NaYSn2O6 (P4/mmm) | r2SCAN+rVV10 | harmonic average of the effective mass of holes over crystal directions 1.625 m_e
C12H32N2O9 (C2) | optB88-vdW (remark: doubtful) | harmonic average of the effective mass of holes over crystal directions 7.569 m_e
Y2SO6 (I-42m) | AM05 | harmonic average of the effective mass of holes over crystal directions 2.411 m_e
Bi4STe5 (Cm), +0.75% shear strain between [010] and [001] | r2SCAN+D3(BJ) | harmonic average of the effective mass of holes over crystal directions 0.186 m_e | total energy per atom referenced to zero strain 0.148 meV per atom | shear stress 0.190 GPa